DFT results

Q: What does LAK give for cubic MgCuSn (F-43m) (remark: not checked against measurements)?
A: The ballistic conductance per area (across the (001) plane) is 0.702 ×10¹⁵ S/m², the ballistic conductance per area (across the (110) plane) is 0.686 ×10¹⁵ S/m², the ballistic conductance per area (across the (111) plane) is 0.713 ×10¹⁵ S/m² and the ballistic conductance per area (mean over all planes) is 0.701 ×10¹⁵ S/m².

Q: What does DFT-HSE06 give for hexagonal Zr5Pb3Te (P6_3/mcm) (r2SCAN structure)?
A: The ballistic conductance per area (across the (0001) plane) is 0.193 ×10¹⁵ S/m², the ballistic conductance per area (across the (10-10) plane) is 0.139 ×10¹⁵ S/m², the ballistic conductance per area (across the (11-20) plane) is 0.140 ×10¹⁵ S/m² and the ballistic conductance per area (across the (10-11) plane) is 0.178 ×10¹⁵ S/m².